First-principles data

Q: What does PBEsol+DMFT give for Fe3Pt4Si (I4/mmm) (on the lattice of Fe3Co4Si)?
A: The largest long-lived d-shell local moment in the paramagnetic state is 1.990 Bohr magnetons, the maximum instantaneous local moment of a d shell is 2.379 Bohr magnetons and the quasiparticle mass enhancement is 3.866.

Task: estimate the LDA result for UGa₃ (P4/mmm, no. 123) (remark: not the ground state).
Answer: magnetization M 0.00 Bohr magnetons per atom

Q: What does MS1 give for Ag₄SiGeS₆ (Cm, no. 8) (pressure: 2 GPa)?
A: The directional harmonic mean hole mass ⟨1/mh*⟩⁻¹ is 0.984 m0.

Q: What does HSE06 give for MgHg₄S₅ (P3m1, no. 156)?
A: The theoretical smallest valence-to-conduction band gap at the same k-point is 0.756 eV.

Task: estimate the PBEsol result for Co3Pd5 (P4/mmm) (+1.5% biaxial strain in the (001) plane).
Answer: εzz (z normal to the (001) plane) -1.824 %

Q: What does LDA give for Sn₂GePb (I-42d, no. 122) (+1.5% strain applied along the [001] axis)?
A: The theoretical E_gap is 0.00 eV.

Q: What does PBEsol give for Cs3SbF6 (R3) (on the lattice of Rb3SbF6)?
A: The theoretical smallest valence-to-conduction band gap at the same k-point is 4.647 eV.

Task: estimate the PBEsol result for Y2Ag2Ga3 (C2/m).
Answer: cell volume per atom 19.5 Å^3/atom

Q: What does r²SCAN give for GeSiC (I-4m2, no. 119)?
A: The lattice parameter a is 3.383 Å, the cell parameter along the c axis is 14.66 Å, the mass density is 4.462 g/cm3, the average nearest-neighbor distance is 2.033 Å, the smallest first-neighbour distance of carbon is 1.973 Å and the largest C–ligand distance in the first coordination shell is 2.030 Å.

Q: What does r²SCAN+D3(BJ) give for C₃₈H₅₂N₂Se₂ (P-1, no. 2) (remark: doubtful: the cell isn't fully relaxed)?
A: The cell volume per atom is 8.6 Å^3/atom.

Task: estimate the r²SCAN result for Cu₃GeO₄ (I-42m, no. 121).
Answer: DOS within ~0.2 eV of EF 0.575 states/eV per atom, spin polarization ratio near the Fermi energy -96.27 % and highest spin moment of any atom 0.329 Bohr magnetons

Task: estimate the evGW@r²SCAN result for Ruddlesden–Popper K3Cd2F7 (I4/mmm).
Answer: theoretical E_gap 8.04 eV

Task: estimate the LDA result for MgZrTe₂ (P6₃/mmc, no. 194).
Answer: cell volume per atom 23.9 Å^3/atom

Q: What does r²SCAN give for YCo₂NiGa₄ (R-3m, no. 166) (-1.5% axial strain along [0001] at fixed cross-section)?
A: The average nearest-neighbor distance is 2.478 Å, the smallest first-neighbour distance of yttrium is 2.918 Å and the largest Y–ligand distance in the first coordination shell is 2.918 Å.

Q: What does HSE06 give for TaHf₇N₄ (P3m1, no. 156) ((0001) biaxial strain, ε = +0.8%)?
A: The cell volume per atom is 15.4 Å^3/atom.

Task: estimate the r²SCAN result for Hf2CSe (P63/mmc) (+0.8% biaxial strain in the (0001) plane).
Answer: DOS within ~0.2 eV of EF 0.169 states/eV per atom, energy relative to the unstrained structure 2.149 meV/atom and mean in-plane stress σ∥ (positive = tensile) 2.736 GPa